First-principles data

BeCd$_{2}$SSe$_{2}$ (I$\bar{4}$m2) / DFT (LDA) / direction-averaged hole mass m$_{h}$ (harmonic mean): 0.245 m_e
Ba$_{2}$Ge$_{3}$ (barium germanide) (Imm2) / DFT-PBEsol / mean atomic volume: 31.1 Å^3/atom
MgZnO$_{2}$ (magnesium zinc oxide) (P$\bar{4}$m2), (001) plane strained biaxially by -0.5% / rigid-ion Morse (force field) / energy relative to the unstrained structure: 0.135 meV atom⁻¹ / mean biaxial stress (tension positive): -0.364 GPa
Ge2Sb2Te5 (P-1), P-1 order with 50% unlike pairs / PET-MAD-S 1.6 (machine-learned potential) / mean atomic volume: 32.3 Å^3/atom
NbMo3S8 (Imm2), +0.5% biaxial strain in the (001) plane / PBE+D3(BJ) / largest Nb–ligand distance in the first coordination shell: 2.443 Å / ε$_{zz}$ (z normal to the (001) plane): -0.139 %
LaRh3B (Pm-3m), +2.25% uniaxial strain along [001] / MACE-MPA-0 (machine-learned potential) / lowest zone-center optical phonon frequency (negative if imaginary): 88.39 cm^-1
O3-CrKS$_{2}$, in the ferromagnetic phase / DFT-PBE / calculated E$_{gap}$: 1.20 eV
GaAlSb$_{2}$ (gallium aluminum antimonide) (P$\bar{4}$m2) / PBE+D3(BJ) (remark: without LO-TO splitting) / maximum zone-center phonon frequency (no LO-TO splitting): 329 cm^-1
GeV$_{2}$C$_{2}$Sn (P3m1) / PW91 / DOS near E$_{F}$ (about ±0.2 eV): 0.877 states/eV per atom
TaNb3N4 (Cmmm) / RPBE / DOS near E$_{F}$ (about ±0.2 eV): 0.463 states/eV per atom
Sc2GaAlO6 (P-6m2) / DFT (LDA) (remark: doubtful: it includes the strain energy of another functional's geometry) / formation energy per atom: -3.33 eV per atom
HfZrC$_{2}$ (hafnium zirconium carbide) (P4/mmm), [001] axis strained uniaxially by -1.2% / DFT-PBEsol / unit cell dimension a: 3.287 Å / length of lattice vector c: 4.583 Å / density: 9.853 g cm⁻³ / average nearest-neighbor distance ⟨d$_{NN}$⟩: 2.291 Å / distance from zirconium to the closest atom in its first coordination shell: 2.291 Å / largest Zr–ligand distance in the first coordination shell: 2.324 Å